Compound & Space group & Case & Functional & Remark & Result \\
\hline
Ga3B2P3Sb2 & R3m & (11-20) surface, 5.6 Å film & r2SCAN+SOC & doubtful: it includes the strain energy of another functional's geometry & surface energy γ 0.59 J m-2 \\
CrAs$_{2}$(110) slab & #36 & film 8.8 angstroms in thickness & hybrid DFT (HSE06) & - & computed bandgap 0.00 eV \\
Mo4S5Se2Te & - & Sb substituting for Se (site 2 of 2) in a sheet, 1 in 8 & r2SCAN+rVV10 & doubtful: it includes the strain energy of another functional's geometry & energy of substitution 2.13 eV \\
GaAlSb$_{2}$ & #21 & neutral gallium self-interstitial (Ga$_\text{i}$), pure-element reservoirs, 24-atom supercell & DFT (r2SCAN) & - & energy of formation 2.10 eV \\
NaLa2TlSe3S & Pm & - & DFT-PBEsol & - & hole effective mass (harmonic mean over directions) 0.368 m_e; VRH shear modulus G 20.17 GPa; VRH Young's modulus 51.53 GPa; largest normal-mode wavenumber at the simulation cell's Brillouin-zone center 211.0 cm-1; NaLa$_{2}$TlSe$_{4}$–NaLa$_{2}$TlS$_{4}$ mixing energy (P2/m endmembers as reference) -0.820 meV atom⁻¹; Hill-averaged Poisson ratio 0.278 \\
ReSSe & #119 & neutral interstitial hydrogen atom (H$_\text{i}$), 24-site supercell & DFT (r2SCAN) & - & maximum atomic displacement in the host lattice 0.138 Å \\
MgPtGa$_{3}$(100) slab & #107 & film 5.7 angstroms in thickness & DFT (r2SCAN) & - & avg. NN distance r$_{NN}$ 2.531 Å; separation of the film's two opposite outermost atomic planes 4.393 Å; shortest interatomic distance d$_{min}$ 2.443 Å \\
TaZn$_{3}$ & #123 & gallium dopant on a zinc site (Ga$_\text{Zn}$) (next to 4 Ta and 8 Zn), 1 out of 24 & DFT (LDA) & doubtful: it includes the strain energy of another functional's geometry & energy of substitution 0.25 eV \\
FrPtF$_{6}$ & #166 & silver dopant on a platinum site (Ag$_\text{Pt}$), 1 out of 4 & DFT-PBEsol & - & energy of substitution 3.00 eV \\
Nb$_{4}$AlC$_{2}$ & #63 & tin dopant on an aluminum site (Sn$_\text{Al}$), 1 out of 4 & optB88-vdW & doubtful: it includes the strain energy of another functional's geometry & energy of substitution 1.40 eV \\
GaAl$_{5}$P$_{2}$As$_{4}$ & #156 & neutral aluminum antisite on the phosphorus site (Al$_\text{P}$) (next to 4 Al), 48-site supercell & DFT (r2SCAN) & - & mean outward relaxation of the nearest neighbours around the defect 0.163 Å; maximum atomic displacement in the host lattice 0.198 Å \\
TiV5W2 & I4/mmm & Ta substituting for Ti, 1 in 4 & HISS & - & electronic density of states near the Fermi level (within about 0.4 eV) 0.862 states/eV per atom \\
Na$_{3}$CrO$_{4}$(100) slab & #121 & film 7.5 angstroms in thickness & hybrid DFT (HSE06) & doubtful: it includes the strain energy of another functional's geometry & surface energy γ 0.75 J m-2 \\
Be4CoAl & F-43m & neutral Co vacancy, 48-atom cell & BLYP & doubtful: the moment doesn't fit the electron count, so bands are partly filled on this k-mesh & total magnetization of the cell 0.554 Bohr magnetons; maximum local spin moment 0.078 Bohr magnetons \\
pyrite-type GeN$_{2}$ & #205 & carbon dopant on a germanium site (C$_\text{Ge}$), 1 out of 16 & MS0 & doubtful: it includes the strain energy of another functional's geometry & energy of substitution 5.38 eV \\
BaCoGa2 & P21/m & - & DFT (r2SCAN) & doubtful: the k-mesh, or the interpolation on it, may be too coarse & cell parameter a 4.094 Å \\